First-principles data

* orthorhombic AuTe2I (Pmma), under +3% shear between [010] and [100]: DFT-r2SCAN energy relative to the unstrained structure 0.325 meV atom⁻¹, τ 0.106 GPa
* cubic MnTiCa2O6 (Fm-3m): DFT-PBEsol (remark: not the ground state) atomic volume 10.8 Å³ per atom